Si(100)(2×1) saturated with one OH/H pair per dimer (all OH on one side of the row), reaction aniline → NHPh* + H* (by N-H scission, opening one of the surface's Si-Si bonds), 1.18 nm² supercell by r²SCAN+rVV10 (remark: this method missed its lab check on barriers; the saddle covers only part of the step) -> activation barrier from the adsorbed state 1.27 eV, transition-state energy relative to the separated reactants 0.51 eV
otherwise H-passivated Si(001)-2×1 surface, reaction BH2* + H* → BH* + H2(g) (elimination from an adsorbed fragment; the group's H leaves with the other site's H) at the two atoms of one dimer (Ge-BH2 and Ge-H), 2.36 nm² surface cell by r²SCAN+rVV10 (remark: not checked against measurements; other bonds change too; the surface rearranged as it relaxed) -> forward barrier from the beginning of the reaction path 1.57 eV, reverse barrier height with respect to the products in their adsorbed state 0.15 eV
α-cristobalite SiO₂(101) surface with a single-silanol density of 4.9 nm⁻², reaction O-SiH3* + H2O + H2O → O-SiH2(OH)* + H2 + H2O (co-reactant's ligand exchange; following O-H* + SiH3(NiPr2) → O-SiH3* + HNiPr2; the grafted Si is bonded to one O of the surface), 1.63 nm² surface cell by ωB97M-V//r²SCAN+rVV10 with a CCSD(T) cluster correction (remark: r2SCAN+rVV10 missed its lab check on barriers; a higher saddle may lie on the way) -> activation energy from the adsorbed state 1.55 eV, transition-state energy relative to the separated reactants 0.27 eV, reverse barrier height with respect to the products in their adsorbed state 1.99 eV